1. Ga2I6(s), molecular crystal, SG P21/c, 2 f.u./primitive cell: r²SCAN-D4//rev-vdW-DF2 (remark: the same calculation in rev-vdW-DF2 missed its lab check on differences between like compounds; melting and decomposition are ignored) log10 of the vapor pressure in Pa (25 °C) -0.5, log10 of the vapor pressure in Pa (100 °C) 2.6, log10 of the vapor pressure in Pa (150 °C) 4.1, log10 of the vapor pressure in Pa (200 °C) 5.3, sublimation temperature at a vapor pressure of 1 Torr 359 K
2. 4H-SiC, substitutional S impurity at the C site, 4H polytype, charge 0, on the C site with 4 Si at 1.88 to 1.90 Å, atom: S with 4 Si at 2.16 to 2.49 Å, part of the defect: r²SCAN Bader charge of S (ground state) -1.54 e
3. W [#229], stretched along [111] with all other stress components relaxed to a constant 2 GPa hydrostatic tension, stress and strain in excess of their hydrostatic values: r²SCAN transverse strain (along [1-10], at 30% tensile strain) -7.0 %
4. elementary step NH3(ads) + I(ads) → NH2(ads) + HI(ads) on tetragonal MoSi2(112) with Si termination: harmonic transition-state theory on r²SCAN+rVV10//rev-vdW-DF2 (remark: the same calculation in rev-vdW-DF2 missed its lab check on barriers) log10 of the backward rate constant in s⁻¹ (300 °C, per site at unit coverages) 12.2
5. gaseous HfCpCl, name: chloro(cyclopentadienyl)hafnium: ωB97M-V//ωB97X-D3(BJ) (remark: a ground state's spin is unsure; spin-contaminated) electronic energy of the triplet relative to the singlet 0.25 eV
6. dissociation of adsorbed CH3CH2CH3 into adsorbed CH3CH2CH2 and an adsorbed H atom on Si-terminated PtSi(011) (axes b < a < c): optB88-vdW//rev-vdW-DF2 (remark: not checked against measurements) reaction energy (each species adsorbed separately) -0.99 eV
7. Si22C22O33H66 model of organosilicate glass (SiCOH) with a methyl-to-silicon ratio of 1, one H2 molecule, diffusion bottleneck in a single cell, its center 1.74 Å from the closest atom of the guest-free glass, closest contact d(H···H) = 2.20 Å: r²SCAN+rVV10 (remark: not checked against measurements; the glass is a bond-switching model) barrier to permeation (highest point of the easiest path through the glass, relative to the free gas) 0.07 eV, barrier to diffusion (highest point of the easiest path through the glass, relative to the lowest site) 0.16 eV, zero-point correction to the barrier to permeation 0.05 eV
8. Si-I, Si interstitial, charge +1, spin 1/2, about C3v symmetry, nucleus: Si with 4 Si at 2.35 to 2.37 Å, 4.49 Å from the atom with the most spin, mean of 3 alike: HSE06 (remark: this charge is never the stable one) net spin on the atom (in its Voronoi cell) 0.026 electrons, net s spin on the atom (in its PAW sphere) 0.007 electrons, net p spin on the atom (in its PAW sphere) 0.008 electrons
9. the third transition state in the aqueous cleavage of the Ge-O bond of Ge(OH)F2-OGe(OH)3 (a cluster model of GeO2) by F⁻, 3 further explicit waters, etchant at 1 mol/L, associative path; at this point: 3 H transfers: ωB97M-V/SMD//B3LYP-D4 Ge-O Wiberg bond order (bond to the leaving group) 0.51, intrinsic atomic orbital charge on the central Ge 1.77 e, intrinsic atomic orbital charge on the leaving O -0.92 e
10. Nb7As4 [#12], crystal structure from r²SCAN, cell edges b, c, a in order of increasing length: LAK + Boltzmann transport with a constant relaxation time (remark: the same calculation in r2SCAN missed its lab check on Hall coefficients for a constant mean free path; a component's sign depends on the scattering that is assumed) ordinary weak-field Hall coefficient at 295 K (negative if electron-like) (averaged over directions) -3.03 ×10⁻¹⁰ m³/C
11. Al7InN8 [#8], substitutional Ni impurity at the In site, atomically ordered alloy, each species in equilibrium with its pure elemental phase: r²SCAN with HSE06 band edges (remark: not checked against measurements) formation energy with Fermi level in mid gap 1.15 eV, most stable charge with Fermi level in mid gap 0.00 e
12. isolated neutral Cu–Re atom pair, lowest-energy electronic solution found, vs. two non-interacting atoms: scalar-relativistic PBE0 (remark: not checked against measurements; lacks spin-orbit coupling, which matters here) interaction energy (1 Å apart) 149.5 eV, interaction energy (1.1 Å apart) 91.81 eV, interaction energy (1.2 Å apart) 57.17 eV, interaction energy (1.3 Å apart) 36.00 eV, interaction energy (1.4 Å apart) 22.81 eV, interaction energy (1.5 Å apart) 14.49 eV